According to DFT-r2SCAN, the B-N pair (interstitial B and interstitial N) in Cu (Fm-3m) (108-site supercell, 3.85 Å apart, sharing 1 host neighbour, B beside 6 Cu, N beside 6 Cu) has a change in the relaxation volume on pairing of 0.2 Å³, a largest displacement of a host atom of 0.32 Å, a Bader charge of B of -0.25 e, a shortest B-Cu distance of 1.91 Å, a Bader charge of N of -1.22 e and a shortest N-Cu distance of 1.90 Å.